First-principles data

RhCuAl4 (C2/m) by BEEF-vdW => formation energy -0.41 eV per atom